Calculated properties

Crystal	Symmetry	System	Theory	Remark	Electron effective mass m* [m_e]
Ag6AsPS6	R3, No. 146	-	PBEsol	-	0.45
KCNS	Pbcm, No. 57	+2% uniaxial deformation along [100]	PBEsol	-	0.84
C6FI2N3O6	C2, No. 5	-	HSE06+D3(BJ)	doubtful	4.21
Cd3Be3SSe5	Cm, No. 8	-	r²SCAN	-	0.19
Ge2H4O2SSe	Pc	at 3 GPa	r2SCAN+D3(BJ)	doubtful: the result may have an error that comes from the set-up or the analysis	0.85
CsTaH6	R-3, No. 148	-	r²SCAN	doubtful	5.37
Ba2Sc2O5	P4/mmm, No. 123	pressure: 3 GPa	HLE16	-	0.91
GaSe2	P1, No. 1	+1.6% uniaxial deformation along [100]	PBEsol	-	0.15